DFT results

compound	space group	method	shear modulus [GPa]	modulus of elasticity in tension [GPa]
BaCl2In2O6Sr3	No. 35	r²SCAN+rVV10	41	105
HfNi2Ti2	No. 12	r²SCAN	28	80
C8Nb3Sc6	No. 2	r²SCAN	139	333
GaTe4Y5	No. 166	r²SCAN+rVV10	29	76
PaO(BO3)	Pmma	r²SCAN+rVV10	37	103
C4Hf4NNb	No. 87	r²SCAN	203	486
CrGa2La3O9	No. 19	r²SCAN	91	234
KNbSe2	R3m	r²SCAN+rVV10	42	104
Ge2S8Sc8Th	No. 10	r²SCAN	54	134
WC-type BRu	-	PBEsol	195	489
HfO3Ra	No. 221	r²SCAN	108	267
CsBa2TaNb2O10	P4/mmm	r²SCAN	52	132
BiSb4Te2	C2/m	r²SCAN+D4	16	43
Hf2LaN10Ta2Y3	No. 1	r²SCAN	74	191
B8Ni7Pt2	No. 12	r²SCAN	76	208
O5PtZn4	No. 131	r²SCAN	36	101
Ge2Si	No. 74	r²SCAN	60	145
orthorhombic O4SnW	-	r²SCAN+rVV10	40	105
MgPt	No. 123	r²SCAN	67	172
Al4Lu	No. 74	r²SCAN	58	143
Li2SiSe3	Cmc21	r²SCAN+rVV10	15	38
CrLu2O6	No. 15	r²SCAN	42	112
CaBi6O4(PO4)4	P-1	r²SCAN	41	102
AlGa3Mo	No. 166	r²SCAN	68	166